monoclinic PbCu2Te2O6Cl2 (space group P21)
functional: r²SCAN
energy above hull: 0.0 meV/atom
cohesive energy: 3.74 eV/atom
density: 5.73 g/cm³
formation energy with spin-orbit coupling: -1.024 eV/atom

cubic Pd2MnSc (space group Fm-3m)
functional: r²SCAN
unscreened plasma energy of free electrons: 6.68 eV
lowest plasmon: 9.60 eV
plasmonic quality −ε1/ε2 at 633 nm: 0.23
sunlight absorbed by an opaque piece: 36 %
daylight through a 10 nm film: 52 %
mean interband ε2 from 800 to 2500 nm: 8.4

orthorhombic AlBiPb2S5 (space group Cmc21)
functional: r²SCAN
electrons per atom (filled shells, Pb 6s): 1.9
band centre from the valence band top (filled shells, Pb 6s): -6.91 eV
electrons per atom (filled shells, Pb 6p): 1.4
electrons per atom (filled shells, Bi 6s): 2.0
band centre from the valence band top (filled shells, Bi 6s): -9.76 eV
electrons per atom (filled shells, Bi 6p): 2.1

tetragonal SnAl2Zn2 (space group I4/mmm)
functional: r²SCAN
nearest neighbours (Zn–Zn): 2.43 Å
nearest neighbours (Zn–Al): 2.61 Å
nearest neighbours (Zn–Sn): 3.09 Å

monoclinic C6H4CuN6O2 (space group P21/m)
functional: HSE
sizes of the largest moments within atomic spheres (Cu): 0.73 μB

orthorhombic AlMg14Y (space group Amm2)
functional: r²SCAN
bulk modulus: 42 GPa

tetragonal YLa4N5 (space group I4)
functional: r²SCAN
hole mass (in the ab plane): 0.91 m_e
hole mass (along c): 0.93 m_e

Na3Fe3(PO4)4 (space group C2/c)
functional: r²SCAN+U shifted to the HSE06 gap
refractive index at 589 nm (along b): 1.72
refractive index at 589 nm (along c): 1.73
refractive index at 589 nm (along a): 1.77